DFT results

We ran DFT-PBEsol on the InSn(110) surface [#123] (t<sub>film</sub> = 9.4 Å) and found that its vacuum work function is 4.14 eV.

We ran PBE+D3(BJ) on a two-dimensional structure of TiSSe [#156] (3 ML) (remark: doubtful) and found that its vacuum work function is 5.51 eV.

We ran DFT-PBEsol on a (111)-oriented slab of ScIr<sub>3</sub> (ca. 9 Å thick, outermost scandium exchanged for titanium) and found that its vacuum work function is 5.01 eV.

When the NiPb<sub>3</sub>P<sub>4</sub>(100) surface [#121] (t<sub>film</sub> = 8.9 Å) is calculated with DFT-PBE (remark: doubtful), the vacuum work function is 4.21 eV.